At the LDA level, caesium bromide (Fm3̄m) (using the CsCl cell parameters) shows a hole mass (harmonic mean over directions) of 1.065 m_e. At the PBEsol level, VGaRb₄F₁₂ (P3̄m1) (uniaxial strain ε = +3% along [0001]) (remark: doubtful) shows a hole mass (harmonic mean over directions) of 6.285 m_e. According to rev-vdW-DF2, ordered Sn₀.₇₅Ge₀.₂₅O (P2₁) ((010) biaxial strain, ε = -3%) has a hole mass (harmonic mean over directions) of 1.081 m_e, an energy relative to the unstrained cell of 10.14 meV/atom and a mean in-plane stress, positive in tension of -2.857 GPa. At the LDA+SOC level, a sheet of PdTe2 (remark: doubtful) shows a hole mass (harmonic mean over directions) of 1.042 m_e. According to GFN1-xTB (tight binding), CuAgCl₂ (P3m1) (remark: doubtful) has a hole mass (harmonic mean over directions) of 3.674 m_e. According to GFN1-xTB (tight binding), PbSi₅C₆ (P3m1) has a hole mass (harmonic mean over directions) of 1.546 m_e, a shear modulus (Hill average) of 116.4 GPa, a Young's modulus (Hill average) of 288.4 GPa, an elastic constant C11 of 355.9 GPa and an elastic constant C12 of 112.6 GPa. At the PBE level, ordered CsCl₀.₅Br₀.₅ (C2/m) ((001) biaxial strain, ε = -0.8%) (remark: doubtful) shows a hole mass (harmonic mean over directions) of 2.496 m_e. At the r2SCAN level, NbLaBa₂O₆ (C2/m) (-3.6% biaxial strain parallel to (001), zero out-of-plane strain) shows a hole mass (harmonic mean over directions) of 2.439 m_e, an energy relative to the unstrained cell of 39.16 meV/atom and a mean in-plane stress, positive in tension of -11.62 GPa. At the LDA level, a sheet of In3GaTe4 (+4.5% biaxial strain in its plane) (remark: doubtful) shows a hole mass (harmonic mean over directions) of 1.068 m_e. According to PBEsol, Cd4ZnHgTe6 (Pm) has a hole mass (harmonic mean over directions) of 0.098 m_e. According to PBE, InSc₂N₃ (Immm) (uniaxial strain ε = -3% along [010]) has a hole mass (harmonic mean over directions) of 0.497 m_e, an energy relative to the unstrained cell of 9.311 meV/atom and a uniaxial stress, positive in tension of -8.517 GPa. At the PBE+D3(BJ) level, ordered InGa₀.₅Al₀.₅S₃ (Cm) (remark: doubtful) shows a hole mass (harmonic mean over directions) of 1.081 m_e. At the PBE level, disodium peroxide (Immm) ((010) biaxial strain, ε = -1.2%) shows a hole mass (harmonic mean over directions) of 2.857 m_e, an energy relative to the unstrained cell of 1.426 meV/atom and a mean in-plane stress, positive in tension of -1.206 GPa. At the r2SCAN level, ordered CsCl₀.₈I₀.₂ (P4/mmm) (remark: doubtful) shows a hole mass (harmonic mean over directions) of 1.221 m_e. According to GLLB-SC, Na4SnO3 (Cc) (-1.6% biaxial strain in the (100) plane) has a hole mass (harmonic mean over directions) of 2.229 m_e. At the PBE level, Al₃YB₂N₆ (P3m1) shows a hole mass (harmonic mean over directions) of 0.767 m_e.